DFT results

LAK with a full core hole on r2SCAN geometries predicts that an O atom (neighbours Zn at 1.96 Å (which has 3 O), Zn at 2.00 Å (4 O), In at 2.16 Å (5 O), In at 2.20 Å (4 O); 2.58 Å from the defect) at an O vacancy (charge 0; the missing O was bonded to 2 In and 1 Zn; nearest metals In at 1.8 Å, Zn at 2.0 Å, In at 2.1 Å, In at 3.5 Å and Ga at 3.5 Å) in amorphous In-Ga-Zn oxide (In:Ga:Zn = 4:2:3) (1 eV broadening, energy scale calibrated to ZnO's measured peak) (remark: such values missed their lab check; a learned potential made the glass) has an oxygen K-edge photoabsorption onset (defined by σ reaching 0.25 Mb) of 531.55 eV, an absorption-weighted mean photon energy ⟨E⟩ at the O K edge from 528 to 548 eV of 538.47 eV, a position of the 1st of 3 absorption peaks at the O K edge of 533.5 eV, an O K-edge NEXAFS peak energy (2nd peak out of 3) of 535.8 eV and an energy of the 3rd of 3 absorption maxima at the oxygen K edge of 546.8 eV.
LAK with a full core hole on r2SCAN geometries predicts that an O atom (neighbours Ga at 1.86 Å (which has 4 O), Ga at 1.89 Å (5 O), Zn at 2.04 Å (4 O)) in amorphous Ga-Zn-O with Ga:Zn = 5:1 (pristine, quenched model 2, 1 eV broadening, energies calibrated against the measured ZnO peak) (remark: such values missed their lab check; a learned potential made the glass) has an oxygen K-edge photoabsorption onset (defined by σ reaching 0.25 Mb) of 532.41 eV, an absorption-weighted mean photon energy ⟨E⟩ at the O K edge from 528 to 548 eV of 538.34 eV, a position of the 1st of 2 absorption peaks at the O K edge of 534.0 eV and an O K-edge NEXAFS peak energy (2nd peak out of 2) of 540.5 eV.
r2SCAN with a full core hole gives an O atom (neighbours In at 2.07 Å (which has 5 O), In at 2.18 Å (6 O), In at 2.18 Å (6 O); 1.93 Å from the defect) at an O vacancy (charge +2; the missing O was bonded to 4 In; nearest metals In at 2.1 Å, In at 2.2 Å, In at 2.5 Å, In at 2.7 Å and In at 3.0 Å) in amorphous In-Ga-Zn oxide (In:Ga:Zn = 10:1:1) (1 eV broadening, energy scale calibrated to ZnO's measured peak) (remark: such values missed their lab check; a learned potential made the glass; includes a lasting rearrangement of the glass) an oxygen K-edge photoabsorption onset (defined by σ reaching 0.25 Mb) of 531.13 eV, an absorption-weighted mean photon energy ⟨E⟩ at the O K edge from 528 to 548 eV of 538.39 eV, a position of the 1st of 3 absorption peaks at the O K edge of 532.8 eV, an O K-edge NEXAFS peak energy (2nd peak out of 3) of 539.9 eV and an energy of the 3rd of 3 absorption maxima at the oxygen K edge of 544.8 eV.
LAK with a full core hole on r2SCAN geometries predicts that an O atom (neighbours Ga at 1.91 Å (which has 4 O), Ga at 1.94 Å (5 O), Ga at 2.02 Å (4 O), Zn at 2.35 Å (4 O)) in amorphous Ga-Zn oxide (Ga:Zn = 1:2) (defect-free, quenched sample 7, rearranged to a lower form, 1 eV broadening, energy scale calibrated to ZnO's measured peak) (remark: such values missed their lab check; a learned potential made the glass) has an oxygen K-edge photoabsorption onset (defined by σ reaching 0.25 Mb) of 532.69 eV, an absorption-weighted mean photon energy ⟨E⟩ at the O K edge from 528 to 548 eV of 538.60 eV, a position of the 1st of 2 absorption peaks at the O K edge of 534.8 eV and an O K-edge NEXAFS peak energy (2nd peak out of 2) of 537.6 eV.
r2SCAN with half a core hole gives a hydroxyl's O at interstitial H (charge +1) in a-In–Ga–Zn–O with cation ratio In:Ga:Zn = 3:1:1 (remark: such values missed their lab check; a learned potential made the glass; some sites aren't minima in HSE06; some sites include a lasting rearrangement of the glass) a photon energy at which the O K-edge absorption cross-section rises to 0.25 Mb (mean of 32 sites, 1 eV broadening, calibrated on the experimental ZnO peak) of 533.34 eV, a lower end of the range of oxygen K-edge onsets across 32 sites (defined at 0.25 Mb, 1 eV spectral broadening, energy axis calibrated with the measured ZnO peak) of 532.51 eV, an O K-edge onset (σ = 0.25 Mb, 1 eV broadening, calibrated to expt. ZnO peak, max. of 32 sites) of 534.13 eV, a 1σ dispersion in the onset position of the oxygen K absorption edge over 32 sites of 0.44 eV, an O K-edge absorption onset averaged over the 5 sites bonded to 2 In and 1 Zn (0.25 Mb threshold, 1 eV broadening, calibrated to the measured ZnO peak) of 533.32 eV and a mean O K-edge absorption onset over the 13 sites bonded to 3 In (cross-section threshold 0.25 Mb, 1 eV broadening, calibrated to the measured ZnO peak) of 533.24 eV.
r2SCAN with half a core hole gives an O atom (neighbours In at 2.08 Å (which has 4 O), In at 2.09 Å (5 O), In at 2.13 Å (3 O); 2.43 Å from the defect) at an O vacancy (charge 0; the missing O was bonded to 2 In and 1 Ga; nearest metals In at 1.5 Å, Ga at 1.7 Å, Zn at 2.5 Å, In at 2.7 Å and Ga at 3.0 Å) in reduced-density amorphous InGaZnO4 (ρ = 4.75 g cm⁻³) (broadening of 1 eV, energy axis shifted so the ZnO peak matches experiment) (remark: such values missed their lab check; a learned potential made the glass; includes a lasting rearrangement of the glass) an oxygen K-edge photoabsorption onset (defined by σ reaching 0.25 Mb) of 531.37 eV, an absorption-weighted mean photon energy ⟨E⟩ at the O K edge from 528 to 548 eV of 538.24 eV, a position of the 1st of 4 absorption peaks at the O K edge of 533.0 eV, an O K-edge NEXAFS peak energy (2nd peak out of 4) of 536.8 eV, an energy of the 3rd of 4 absorption maxima at the oxygen K edge of 538.8 eV and an O K-edge XAS peak position (4th of 4 peaks) of 544.9 eV.
r2SCAN with half a core hole gives an O atom (neighbours Zn at 1.92 Å (which has 4 O), Zn at 1.95 Å (3 O), Zn at 1.98 Å (4 O), Zn at 2.05 Å (4 O); 2.71 Å from the defect) at an O vacancy (charge 0; the missing O was bonded to 1 In and 3 Zn; nearest metals Zn at 1.5 Å, Zn at 1.5 Å, In at 2.1 Å, Zn at 2.5 Å and Zn at 3.0 Å) in amorphous In-Zn oxide (In:Zn = 1:3) (1 eV broadening, energy scale calibrated to ZnO's measured peak) (remark: such values missed their lab check; a learned potential made the glass; it may ionize in a larger cell) an oxygen K-edge photoabsorption onset (defined by σ reaching 0.25 Mb) of 531.57 eV, an absorption-weighted mean photon energy ⟨E⟩ at the O K edge from 528 to 548 eV of 538.70 eV, a position of the 1st of 2 absorption peaks at the O K edge of 537.2 eV and an O K-edge NEXAFS peak energy (2nd peak out of 2) of 544.8 eV.
r2SCAN with a full core hole gives an O atom (neighbours Ga at 2.04 Å (which has 5 O), In at 2.14 Å (5 O), In at 2.26 Å (6 O), In at 2.26 Å (5 O); 2.24 Å from the defect) at an O vacancy (charge +2; the missing O was bonded to 3 In and 1 Ga; nearest metals In at 2.3 Å, In at 2.3 Å, Ga at 2.5 Å, In at 2.9 Å and Ga at 3.6 Å) in amorphous In-Ga oxide (In:Ga = 1:2) (1 eV broadening, energy scale calibrated to ZnO's measured peak) (remark: such values missed their lab check; a learned potential made the glass; includes a lasting rearrangement of the glass) an oxygen K-edge photoabsorption onset (defined by σ reaching 0.25 Mb) of 532.04 eV, an absorption-weighted mean photon energy ⟨E⟩ at the O K edge from 528 to 548 eV of 538.11 eV, a position of the 1st of 3 absorption peaks at the O K edge of 533.4 eV, an O K-edge NEXAFS peak energy (2nd peak out of 3) of 539.1 eV and an energy of the 3rd of 3 absorption maxima at the oxygen K edge of 544.3 eV.
r2SCAN with half a core hole predicts that an O atom (neighbours Ga at 1.87 Å (which has 4 O), Ga at 1.88 Å (4 O), In at 2.15 Å (5 O); 1.97 Å from the defect) at an O vacancy (charge 0; the missing O was bonded to 3 In and 1 Ga; nearest metals In at 1.7 Å, In at 2.0 Å, Ga at 2.2 Å, In at 2.7 Å and Ga at 3.3 Å) in amorphous In-Ga-O with In:Ga = 2:1 (broadening of 1 eV, energy axis shifted so the ZnO peak matches experiment) (remark: such values missed their lab check; a learned potential made the glass; includes a lasting rearrangement of the glass) has an oxygen K-edge photoabsorption onset (defined by σ reaching 0.25 Mb) of 532.55 eV, an absorption-weighted mean photon energy ⟨E⟩ at the O K edge from 528 to 548 eV of 539.02 eV, a position of the 1st of 4 absorption peaks at the O K edge of 534.8 eV, an O K-edge NEXAFS peak energy (2nd peak out of 4) of 535.9 eV, an energy of the 3rd of 4 absorption maxima at the oxygen K edge of 538.0 eV and an O K-edge XAS peak position (4th of 4 peaks) of 540.3 eV.
r2SCAN with half a core hole gives an O atom (neighbours Ga at 1.86 Å (which has 5 O), Ga at 1.92 Å (6 O), Ga at 1.95 Å (5 O)) in Ga2O3 with an amorphous structure (pristine, quenched model 7, 1 eV broadening, energies calibrated against the measured ZnO peak) (remark: such values missed their lab check; a learned potential made the glass) an oxygen K-edge photoabsorption onset (defined by σ reaching 0.25 Mb) of 532.60 eV, an absorption-weighted mean photon energy ⟨E⟩ at the O K edge from 528 to 548 eV of 539.76 eV, a position of the 1st of 4 absorption peaks at the O K edge of 535.1 eV, an O K-edge NEXAFS peak energy (2nd peak out of 4) of 539.3 eV, an energy of the 3rd of 4 absorption maxima at the oxygen K edge of 542.8 eV and an O K-edge XAS peak position (4th of 4 peaks) of 546.8 eV.
r2SCAN with a full core hole predicts that an O atom (of a hydroxyl; neighbours In at 2.18 Å (which has 6 O), In at 2.29 Å (6 O), In at 2.56 Å (6 O); H at 0.975 Å; 0.97 Å from the defect) at interstitial H (charge +1; as a hydroxyl; nearest metals Zn at 2.5 Å, In at 2.6 Å, In at 2.7 Å, In at 2.9 Å and In at 3.1 Å) in amorphous In-Zn-O with In:Zn = 5:1 (broadening of 1 eV, energy axis shifted so the ZnO peak matches experiment) (remark: such values missed their lab check; a learned potential made the glass) has an oxygen K-edge photoabsorption onset (defined by σ reaching 0.25 Mb) of 533.31 eV, an absorption-weighted mean photon energy ⟨E⟩ at the O K edge from 528 to 548 eV of 539.31 eV, a position of the 1st of 3 absorption peaks at the O K edge of 534.8 eV, an O K-edge NEXAFS peak energy (2nd peak out of 3) of 538.0 eV and an energy of the 3rd of 3 absorption maxima at the oxygen K edge of 544.6 eV.
LAK with a full core hole on r2SCAN geometries gives an O atom (neighbours Zn at 1.86 Å (which has 4 O), Zn at 1.89 Å (4 O), In at 2.10 Å (6 O)) in a-In–Ga–Zn–O with cation ratio In:Ga:Zn = 2:1:2 (pristine, quenched model 6, 1 eV broadening, energies calibrated against the measured ZnO peak) (remark: such values missed their lab check; a learned potential made the glass) an oxygen K-edge photoabsorption onset (defined by σ reaching 0.25 Mb) of 531.27 eV, an absorption-weighted mean photon energy ⟨E⟩ at the O K edge from 528 to 548 eV of 538.62 eV, a position of the 1st of 4 absorption peaks at the O K edge of 533.7 eV, an O K-edge NEXAFS peak energy (2nd peak out of 4) of 538.2 eV, an energy of the 3rd of 4 absorption maxima at the oxygen K edge of 540.5 eV and an O K-edge XAS peak position (4th of 4 peaks) of 546.9 eV.
LAK with a full core hole on r2SCAN geometries predicts that a random O atom in amorphous In-Zn-O with In:Zn = 1:5 (pristine structure) (remark: such values missed their lab check; a learned potential made the glass) has a photon energy at which the O K-edge absorption cross-section rises to 0.25 Mb (mean of 48 sites, 1 eV broadening, calibrated on the experimental ZnO peak) of 531.77 eV, a lower end of the range of oxygen K-edge onsets across 48 sites (defined at 0.25 Mb, 1 eV spectral broadening, energy axis calibrated with the measured ZnO peak) of 531.12 eV, an O K-edge onset (σ = 0.25 Mb, 1 eV broadening, calibrated to expt. ZnO peak, max. of 48 sites) of 532.44 eV, a 1σ dispersion in the onset position of the oxygen K absorption edge over 48 sites of 0.32 eV, an O K-edge absorption onset averaged over the 6 sites bonded to 2 In and 2 Zn (0.25 Mb threshold, 1 eV broadening, calibrated to the measured ZnO peak) of 531.63 eV and an O K-edge absorption onset averaged over the 4 sites bonded to 1 In and 2 Zn (0.25 Mb threshold, 1 eV broadening, calibrated to the measured ZnO peak) of 531.31 eV.
r2SCAN with half a core hole gives a random O atom in a-In–Ga–Zn–O with cation ratio In:Ga:Zn = 5:1:3 (pristine structure) (remark: such values missed their lab check; a learned potential made the glass) an O K-edge absorption onset averaged over the 5 sites bonded to 2 In and 1 Zn (0.25 Mb threshold, 1 eV broadening, calibrated to the measured ZnO peak) of 531.15 eV, an O K-edge absorption onset averaged over the 10 sites bonded to 2 In and 2 Zn (0.25 Mb threshold, 1 eV broadening, calibrated to the measured ZnO peak) of 531.56 eV, an O K-edge absorption onset averaged over the 8 sites bonded to 3 In and 1 Zn (0.25 Mb threshold, 1 eV broadening, calibrated to the measured ZnO peak) of 531.46 eV, a mean O K-edge absorption onset over the 3 sites bonded to 1 In, 1 Ga and 2 Zn (cross-section threshold 0.25 Mb, 1 eV broadening, calibrated to the measured ZnO peak) of 532.01 eV and an O K-edge absorption onset averaged over the 3 sites bonded to 1 In and 3 Zn (0.25 Mb threshold, 1 eV broadening, calibrated to the measured ZnO peak) of 531.76 eV.
LAK with a full core hole on r2SCAN geometries predicts that an O atom (neighbours In at 2.15 Å (which has 5 O), In at 2.15 Å (6 O), In at 2.15 Å (5 O)) in amorphous In-Ga-O with In:Ga = 1:1 (pristine, quenched model 6, 1 eV broadening, energies calibrated against the measured ZnO peak) (remark: such values missed their lab check; a learned potential made the glass) has an oxygen K-edge photoabsorption onset (defined by σ reaching 0.25 Mb) of 531.62 eV, an absorption-weighted mean photon energy ⟨E⟩ at the O K edge from 528 to 548 eV of 537.81 eV, a position of the 1st of 3 absorption peaks at the O K edge of 533.3 eV, an O K-edge NEXAFS peak energy (2nd peak out of 3) of 536.2 eV and an energy of the 3rd of 3 absorption maxima at the oxygen K edge of 538.3 eV.
LAK with a full core hole on r2SCAN geometries predicts that an O atom (neighbours Ga at 1.79 Å (which has 4 O), Ga at 1.88 Å (5 O), Ga at 2.21 Å (5 O); 3.57 Å from the defect) at an O vacancy (charge +2; the missing O was bonded to 1 In, 2 Ga and 1 Zn; nearest metals In at 2.4 Å, Ga at 2.5 Å, Zn at 2.7 Å, Ga at 2.8 Å and Zn at 3.2 Å) in a-In–Ga–Zn–O with cation ratio In:Ga:Zn = 1:4:1 (broadening of 1 eV, energy axis shifted so the ZnO peak matches experiment) (remark: such values missed their lab check; a learned potential made the glass; includes a lasting rearrangement of the glass) has an oxygen K-edge photoabsorption onset (defined by σ reaching 0.25 Mb) of 531.87 eV, an absorption-weighted mean photon energy ⟨E⟩ at the O K edge from 528 to 548 eV of 538.76 eV, a position of the 1st of 3 absorption peaks at the O K edge of 534.0 eV, an O K-edge NEXAFS peak energy (2nd peak out of 3) of 538.5 eV and an energy of the 3rd of 3 absorption maxima at the oxygen K edge of 542.8 eV.